Simulation summary

1. Hf4CoPd (P4/mmm): MACE-MPA-0 (machine-learned potential) bulk elastic modulus 129 GPa